## GaWMoO₆ (gallium tungsten molybdenum oxide) in Pc
r²SCAN+U results
me* (DOS): 4.4 m_0
effective DOS Nc (T = 300 K): 2.3e+20 cm^-3
energy offset of the next same-spin conduction band: 0.85 eV
valence-band hole effective mass: 8.3 m_0
effective hole mass for density of states calculations: 8.9 m_0
effective DOS Nv (T = 300 K): 6.6e+20 cm^-3

## Li₂Ni₂PdO₆ (lithium nickel palladium oxide) in C2/m
r²SCAN+U results
electron effective mass: 2.00 m_0